DFT results

crystal, space group, system, method, computed minimum direct energy gap [eV]
tetragonal ordered ZnSe₀.₂Te₀.₈, I4̄, -, WC, 1.207
SiGe4C3, I-42m, +1.5% biaxial strain in the (100) plane, HSEsol, 0.929